{"compound": "V3Mn4Ge", "space_group": "Pmmm", "method": "r2SCAN meta-GGA", "volume [Å³ per atom]": 14}
{"compound": "Cr2Co3Ir3", "space_group": "Pm", "method": "r2SCAN meta-GGA", "volume [Å³ per atom]": 13}
{"compound": "Rh2Cu2Zn3", "space_group": "R-3m", "method": "r2SCAN meta-GGA", "volume [Å³ per atom]": 13}
{"compound": "Sr2CaPd4Ga3", "space_group": "P-4m2", "method": "r2SCAN meta-GGA", "volume [Å³ per atom]": 21}